Simulation summary

IrVTi2 (space group P4/mmm) by r2SCAN => avg. spin mag. moment per V (own + induced) 1.84 Bohr magnetons
ZrCrAgS4 (space group Imma) by r2SCAN => avg. spin mag. moment per Cr (own + induced) 3 Bohr magnetons
Mo2MnB2 (space group Immm) by r2SCAN => avg. spin mag. moment per Mn (own + induced) 2.22 Bohr magnetons
NiZnMg14O16 (space group P4/mmm) by r2SCAN => avg. spin mag. moment per Ni (own + induced) 1.93 Bohr magnetons
V4TiSi3 (space group I4/mcm) by r2SCAN (remark: With all its spins parallel, the crystal lies 6.3 meV per spin above this order in r2SCAN, which is far less than in the model. So its spins don't follow the model, and none of these values can be relied on) => avg. spin mag. moment per V (own + induced) 0.91 Bohr magnetons
CaCoZnP (space group P4/nmm) by r2SCAN => avg. spin mag. moment per Co (own + induced) 0.48 Bohr magnetons
MnP2S6 (space group R3) by r²SCAN+rVV10 => avg. spin mag. moment per Mn (own + induced) 3 Bohr magnetons
CrCoCsF6 (space group C2/m) by r²SCAN+U => avg. spin mag. moment per Co (own + induced) 3 Bohr magnetons
VMgCs2F6 (space group Fm-3m) by r²SCAN+U => avg. spin mag. moment per V (own + induced) 3 Bohr magnetons
SrMnP2O8 (space group C2/m) by r²SCAN+U => avg. spin mag. moment per Mn (own + induced) 3 Bohr magnetons
GdP5 (space group P2_1/m) by r2SCAN => avg. spin mag. moment per Gd (own + induced) 7 Bohr magnetons
InMnCuTe3 (space group Cm) by r2SCAN => avg. spin mag. moment per Mn (own + induced) 4.92 Bohr magnetons